Computed values

La3PbO2 [Fmmm] / MS-B86bl / density of states within about 0.4 eV of the Fermi level: 0.421 states/eV per atom
WTlOI4 [C2/m] / r2SCAN+rVV10 / density of states within about 0.4 eV of the Fermi level: 0.445 states/eV per atom / highest zone-centre vibration of the computed cell: 390.6 cm⁻¹